DFT results

compound  symmetry  functional  result  experimental value
Hg₃O₂  #9  r2SCAN+D4  density 11.43 g/cm³; energy above competing phases 22 meV/atom  -
gadolinium gallium garnet (Gd₃Ga₅O₁₂)  -  r2SCAN meta-GGA  density 7.10 g/cm³; energy above competing phases -44 meV/atom; cohesive energy 5.79 eV/atom  density = 7.05 g/cm³ (garnet, synthetic, specific gravity)
GaV₂O₄F  #12  r2SCAN+U  density 4.51 g/cm³; energy above competing phases 69 meV/atom  -
Al₂WN₃  #156  r2SCAN meta-GGA  density 7.39 g/cm³; energy above competing phases 362 meV/atom; cohesive energy 5.81 eV/atom; states at Fermi level 0.19 per eV per atom  -
InSbTe  #62  rev-vdW-DF2  density 6.02 g/cm³; energy above competing phases 0 meV/atom  -
LiMgAlF6  P321  r2SCAN meta-GGA  density 3.19 g/cm³; energy above competing phases -12 meV/atom; cohesive energy 5.08 eV/atom  -
CaP  P-62m  r2SCAN meta-GGA  density 2.45 g/cm³; energy above competing phases -35 meV/atom; cohesive energy 4.02 eV/atom  -
Mg₃B₄O  #166  r2SCAN meta-GGA  density 2.89 g/cm³; energy above competing phases 30 meV/atom; cohesive energy 4.94 eV/atom; states at Fermi level 0.18 per eV per atom  -